Calculated properties

## amorphous indium gallium oxide with an atomic In:Ga ratio of 1:1, O atom (bonded to 2 In and 1 Ga; 2.57 Å from the defect) at interstitial H (charge -1; as a hydroxyl; nearest metals Ga at 2.5 Å, In at 2.5 Å, In at 2.7 Å, In at 2.7 Å and In at 2.8 Å)
r2SCAN meta-GGA results
remark: not checked against measurements; a learned potential made the glass; it may ionize in a larger cell; metals trap two of the electrons, and in HSE06 such forms are almost never as stable as charge +1; includes a lasting rearrangement of the glass; without the cell's charged background, about 0.2 eV higher per unit of positive charge; with the core hole its sign may differ
initial-state O 1s binding-energy shift (relative to its element's mean in the defect-free film): -0.32 eV
initial-state O 1s binding-energy shift (relative to the same atom without the defect): 0.24 eV

## reaction Zr(C2H5)CpCl2* + H* → ZrCpCl2* + C2H6* on Al-terminated D023-ZrAl3(110)
harmonic transition-state theory on rev-vdW-DF2 results
remark: this method missed its lab check on barriers; the barrier may be far too high, as the path may not begin at the reactant's lowest pose; the path may not begin at the reactant's pose
log10 of the backward rate constant in s⁻¹ (300 °C, per site at unit coverages): -1.1